Simulation summary

Ba6Ag5Ga in C2/m, neutral Ag vacancy (site 1 of 3), 24-atom cell / DFT-PBEsol / DOS near E_F (about ±0.4 eV): 0.812 states/eV per atom
ZrW2O8, As substituting for O (1-fold site) in a sheet, 1 in 24 / DFT-PBEsol (remark: doubtful) / ionization potential: 6.6 eV